{"compound": "Y4CoSi2", "space_group": "P-3", "method": "r²SCAN", "E_form [eV atom⁻¹]": -0.58}
{"compound": "Ni3IrO5", "space_group": "C2/c", "method": "r2SCAN+U", "E_form [eV atom⁻¹]": -0.99}
{"compound": "NiIn4C2", "space_group": "P-3", "method": "r²SCAN", "E_form [eV atom⁻¹]": -0.05}
{"compound": "Ca3RuCu2", "space_group": "Pmmm", "method": "r²SCAN", "E_form [eV atom⁻¹]": 0.00}
{"compound": "Ru2Pd3Sb5", "space_group": "Pnma", "method": "r2SCAN+rVV10", "E_form [eV atom⁻¹]": -0.33}
{"compound": "NiV2O6", "space_group": "P21/c", "method": "r2SCAN+U", "E_form [eV atom⁻¹]": -2.08}
{"compound": "Ge2Te", "space_group": "R-3m", "method": "r2SCAN+rVV10", "E_form [eV atom⁻¹]": 0.05}
{"compound": "rhombohedral CuScO2", "method": "r2SCAN+U+rVV10", "E_form [eV atom⁻¹]": -2.67}